Calculated properties

compound & space group & case & theory & remark & result \\
\hline
wurtzite AlN & P6_3mc & Zr-for-Al substitution, q = +1 & PBEsol (partly with r2SCAN force constants) + T-matrix & not checked against measurements; the defect's scattering is probably a little low; a weak resonance can come from the cell's size & resonant phonon-scattering frequency 3.8 THz \\
gas-phase dissociation PH2(NEtMe) → PH(NEtMe) + H & - & - & B2GP-PLYP-D3(BJ)//ωB97X-D3(BJ) & not checked against measurements & bond dissociation energy at 0 K 3.03 eV \\